harmonic transition-state theory on optB88-vdW//rev-vdW-DF2 run on reaction Mo((CH3)3CN)2(N(CH3)2)2* → Mo((CH3)3CN)2(N(CH3)2)* + N(CH3)2* on Mo(321) precovered with 3.0 N(CH3)2 per nm², lateral cell area: 1.67 nm² (remark: the same calculation in rev-vdW-DF2 missed its lab check on clean surfaces' barriers; any barrier to entering the layer is left out; may be too fast, as any rise to the separated fragments isn't counted) finished: log10 of the reactive sticking probability at 300 °C, assuming no blocking by the layer = -15.8
harmonic transition-state theory on optB88-vdW//rev-vdW-DF2 run on CH3OH* dissociation to CH2OH* and H* on the Ru(0001) surface at a Cp precoverage of 1.3 nm⁻², lateral cell area: 1.59 nm² (remark: the same calculation in rev-vdW-DF2 missed its lab check on clean surfaces' barriers; any barrier to entering the layer is left out) finished: log10 of the reactive sticking probability at 300 °C, assuming no blocking by the layer = -4.1